formula & space group & system & method & conduction-band effective mass [m_e] \\
\hline
HInO2 & Pmn2_1 & (001) in-plane biaxial strain of -2.4% & r2SCAN+D4 & 0.27 \\
disodium metasilicate & Cmc2_1 & - & GLLB-SC & 0.54 \\
CdCoF4 & Cmmm & - & mBJ & 0.64 \\
ordered Hf0.5Ti0.5SnO4 & C2/m & - & LAK & 0.72 \\